First-principles data

MnCu2Ga (space group Fm-3m) (started as Fm-3m) was studied in MACE-MPA-0 (machine-learned potential), where its Voigt–Reuss–Hill shear modulus equals 33.84 GPa, its Hill-averaged Young's modulus equals 92.30 GPa, its C11 equals 123.8 GPa, its C12 equals 107.7 GPa, its C44 equals 78.41 GPa and its polycrystalline Poisson's ratio ν (Hill average) equals 0.364.
Within r2SCAN+SOC, PbSnBeSe3 (space group I4mm) (remark: doubtful: it includes the strain energy of another functional's geometry) is found to have a ΔEf of -0.4 eV/atom.
K6AsBi (space group P-6m2) (+0.5% biaxial strain in the (10-10) plane) was studied in TPSS, where its computed minimum vertical band gap equals 0.182 eV.
Ti3MoSi4C8 (space group R3m) (at 3 GPa) was studied in r2SCAN, where its near-Fermi-level density of states (DOS, window half-width ≈ 0.4 eV) equals 0.216 states/eV per atom.